DFT results

Q: What does HSE06 give for tetragonal AgGdO (space group P4/nmm)?
A: The magnetic moment per atom is 2.3 μB per atom.

Task: estimate the r2SCAN result for cubic AlY (space group Pm-3m).
Answer: lattice parameter along the a axis 3.603 Å, volumetric mass density 4.115 g/cm3, mean nearest-neighbour (NN) spacing 3.120 Å and mean Y–neighbor distance (8 nearest neighbors) 3.120 Å
As measured, it has a = 3.754 Å (CsCl type, 298 K). As measured, AlY (Cmcm) has a density of 3.921 g/cm³ (X-ray density).

Task: estimate the rVV10 result for triclinic GaBr2I (space group P-1) (under 4 GPa) (remark: without LO-TO splitting).
Answer: top zone-centre optical mode 300 cm⁻¹

Task: estimate the PET-OMat-S (machine-learned potential) result for trigonal In2Cu2Co (space group P3m1) (in the unit cell of CoAu2In2).
Answer: lowest zone-center optical phonon frequency (negative if imaginary) 59.11 cm⁻¹